* Mo(CO)6 adsorbed on bare Cu2O(111), coverage 0.81 per nm², intact: r²SCAN+rVV10 (remark: partly dissociated, with a bond stretched by over 18%; a bond of the surface opens) shortest bond length between an Mo atom of the adsorbate and an Cu atom of the surface 2.77 Å, shortest bond length between an O atom of the adsorbate and an Cu atom of the surface 2.02 Å, shortest bond length between an C atom of the adsorbate and an Cu atom of the surface 1.98 Å, shortest bond length between an C atom of the adsorbate and an O atom of the surface 1.32 Å, largest-magnitude change in Mo-C bond length on adsorption (signed) 0.378 Å, largest-magnitude change in C-O bond length on adsorption (signed) 0.124 Å